Relaxed structures from a DFT study of the gas-phase ligand exchange Ru(Me-amd)2(CO)2 + BCl3 → Ru(Me-amd)Cl(CO)2 + BCl2N(C(CH3)(NCH3))(CH3); Me-amd: N,N'-dimethylacetamidinate

They can include metastable forms and fragments. Learned potentials proposed many of the starting structures.

A free molecule (1 B, 4 C, 2 Cl, 9 H and 2 N atoms, singlet), relaxed in ωB97X-D3(BJ):
18
pbc="F F F"
C 0.551 -2.316 0.592
H -0.256 -3.002 0.286
H 1.409 -2.455 -0.082
H 0.864 -2.584 1.613
N 0.088 -0.955 0.565
C 0.292 0.03 -0.298
C 1.377 0.207 -1.304
H 1.993 -0.697 -1.386
H 0.944 0.441 -2.287
H 2.022 1.046 -1.004
N -0.719 0.846 -0.021
C -0.876 2.252 -0.28
H -0.606 2.848 0.609
H -1.925 2.468 -0.534
H -0.244 2.566 -1.124
B -1.17 -0.168 1.095
Cl -1.001 0.495 2.782
Cl -2.744 -1.022 0.778

An intermediate (1 B, 10 C, 3 Cl, 18 H, 4 N, 2 O and 1 Ru atoms, singlet), relaxed in ωB97X-D3(BJ):
39
pbc="F F F"
Ru 1.564 -0.649 0.06
C 0.463 -2.245 2.679
H 0.216 -3.163 2.122
H 1.426 -2.421 3.193
H -0.313 -2.108 3.451
N 0.528 -1.124 1.782
C 0.198 0.132 2.067
C -0.58 0.558 3.282
H -1.457 -0.088 3.43
H -0.919 1.597 3.187
H 0.05 0.482 4.183
N 0.665 0.932 1.131
C 0.45 2.353 1.029
H 0.814 2.902 1.917
H 1.006 2.726 0.157
H -0.614 2.611 0.88
C -1.132 -2.029 -0.483
H -0.463 -2.79 -0.07
H -1.872 -1.78 0.295
H -1.659 -2.474 -1.341
N -0.35 -0.864 -0.888
C -0.951 0.063 -1.566
C -2.453 0.058 -1.721
H -2.814 0.928 -2.278
H -2.739 -0.841 -2.289
H -2.962 0.01 -0.747
N -0.23 1.018 -2.218
C -0.8 2.356 -2.369
H -1.305 2.497 -3.338
H -1.509 2.562 -1.555
H 0.005 3.098 -2.301
C 3.149 -0.445 1.048
O 4.093 -0.319 1.677
C 2.122 -2.309 -0.655
O 2.436 -3.329 -1.058
Cl 1.46 1.88 -4.253
B 1.016 0.64 -2.983
Cl 0.934 -1.047 -3.716
Cl 2.529 0.621 -1.742

The reactants' complex (1 B, 10 C, 3 Cl, 18 H, 4 N, 2 O and 1 Ru atoms, singlet), relaxed in ωB97X-D3(BJ):
39
pbc="F F F"
Ru 0.906 -0.535 -0.551
C -0.937 1.406 1.147
H -0.859 2.122 0.32
H -1.728 0.684 0.918
H -1.179 1.956 2.065
N 0.367 0.711 1.259
C 0.295 -0.516 2.014
C -0.167 -0.538 3.433
H 0.639 -0.137 4.066
H -0.432 -1.548 3.769
H -1.032 0.128 3.556
N 0.697 -1.486 1.291
C 0.879 -2.857 1.714
H 0.368 -3.522 1.003
H 1.955 -3.086 1.684
H 0.504 -3.048 2.729
C -2.381 -1.189 -0.819
H -3.211 -0.478 -0.651
H -2.695 -1.895 -1.61
H -2.263 -1.772 0.108
N -1.134 -0.535 -1.117
C -0.946 0.406 -2.036
C -2.019 1.02 -2.891
H -2.178 2.071 -2.603
H -1.726 1.003 -3.951
H -2.969 0.483 -2.783
N 0.331 0.74 -2.07
C 0.956 1.706 -2.936
H 0.215 2.354 -3.43
H 1.629 2.348 -2.35
H 1.555 1.208 -3.72
C 2.783 -0.219 -0.514
O 3.899 -0.064 -0.684
C 1.195 -1.925 -1.733
O 1.34 -2.809 -2.447
Cl 0.924 2.666 3.256
B 1.504 1.676 1.793
Cl 2.953 0.659 2.355
Cl 1.964 2.81 0.416
